Calculated properties

| crystal | space group | case | functional | remark | result |
|---|---|---|---|---|---|
| trigonal V2N | P-31m, trigonal | vacancy-assisted Ga migration, on V's site, paired with a vacancy of V | r²SCAN | not checked against measurements; activation energies built on it missed their lab check | migration barrier within the (001) plane 2.86 eV; Em (3D), upper bound 2.99 eV; highest transition-state energy among the impurity hops, referenced to the ground-state impurity–vacancy complex 0.64 eV |
| vacant Si site on the Si-terminated (001) facet of WSi2 in the C11b structure | - | ideal cut, lowest-energy termination | PBEsol | the same calculation in r2SCAN missed its lab check on pure metals' adatoms; this ideal face wouldn't be stable in equilibrium | diffusion barrier Em 1.01 eV |
| zinc-blende GaAs | F-43m | Se migration by the vacancy mechanism, path: the lowest for long-range travel, on As's site, paired with a vacancy of As, charge +2 | PBEsol | the pair may not be bound | migration barrier Em 1.97 eV |
| diffusion of the interstitial B along the coincidence interface of tetragonal MoSi2(110) with N-terminated TiN(111) | - | matched at 4:9 surface cells, rotated by 0.1°, TiN strained by 0.9% and 0.6% | r²SCAN | this method missed its lab check; an idealized interface; some host atoms leave their sites in the lowest form | migration barrier Em, [-111] direction 2.46 eV; Em in the plane, perpendicular to [-111] 2.46 eV; excess migration barrier over bulk for the easiest direction 0.31 eV; migration barrier in the easiest direction minus the bulk's, plus the segregation energy -2.29 eV |